## tetragonal NaPrRuH6 in P42/mmc, No. 131
PBEsol results
V/N: 10.0 Å3/atom

## rhombohedral Hf2Ni3Cu3 in R32, No. 155
r²SCAN results
V/N: 13.3 Å3/atom

## hexagonal Na2Zn2GeSn in P-6m2, No. 187
r²SCAN results
V/N: 21.2 Å3/atom

## orthorhombic Ti3Ta2NbGe4 in Amm2, No. 38, under biaxial strain of -2% in the (001) plane
PET-MAD-S 1.6 (machine-learned potential) results
V/N: 15.7 Å3/atom

## rhombohedral InGaAl5N7 in R3m, No. 160
PET-OMAD-S (machine-learned potential) results
elastic stiffness constant C44: 83.65 GPa
Voigt-Reuss-Hill Poisson ratio ν_VRH: 0.270
empirically estimated Vickers hardness: 14.82 GPa
isotropic aggregate V_P: 8.432 km s⁻¹
transverse acoustic velocity v_T in polycrystalline form: 4.731 km s⁻¹
Debye temperature (elastic): 698.7 K

## trigonal MgBe2Zn3Te6 in P3m1, No. 156
HSE06 results
heat of formation: -0.59 eV per atom

## orthorhombic CaSnO2 in Pmmn, No. 59
r²SCAN+rVV10 results
m_h* (harmonic average over directions): 0.738 m_0
median optical transition energy: 1.448 eV

## trigonal Ca3SeTe2 in P-3m1, No. 164
AM05 results
Debye temperature (elastic): 270.0 K

## C6H4ClNO in P21, -2% biaxial strain in the (100) plane
mTASK results
remark: doubtful
m_h* (harmonic average over directions): 3.494 m_0

## rhombohedral Cs3RhF6 in R-3, No. 148
PBEsol+DMFT results
largest long-lived d-shell local moment in the paramagnetic state: 0.003 μ_B
maximum equal-time d-shell moment: 0.792 μ_B

## tetragonal PbCd4S3Te2 in I4/mmm, No. 139
WC results
remark: doubtful: it includes the strain energy of another functional's geometry
heat of formation: -0.43 eV per atom

## orthorhombic nickel trialuminide (NiAl3) in Pmmm, No. 47, under biaxial strain of -0.8% in the (001) plane
PBEsol results
DOS within ~0.2 eV of E_F: 0.375 states/eV per atom
⟨v_F⟩: 8.013 10⁵ m/s
strain energy per atom: 0.902 meV per atom
average in-plane stress (σ_xx + σ_yy)/2 (tensile > 0): -1.176 GPa